Computed values

| Crystal | System | Theory | Ga(central)–O(leaving) bond length [Å] | Gallium–fluorine distance in the new bond [Å] | Angle between the newly formed bond and the leaving-group bond [deg] |
|---|---|---|---|---|---|
| intermediate in the aqueous cleavage of the Ga-O bond of GaCl$_2$(H$_2$O)-OGa(OH)$_2$(H$_2$O) (a cluster model of Ga$_2$O$_3$) by HF with H$_3$O⁺ | 3 further explicit waters, etchant at 1 mol/L, its parts already together, a path on which the metal first binds the new group; at this point: with the bond whole and a new group other than water on the metal | B3LYP-D4/C-PCM | 1.863 | 1.849 | 101 |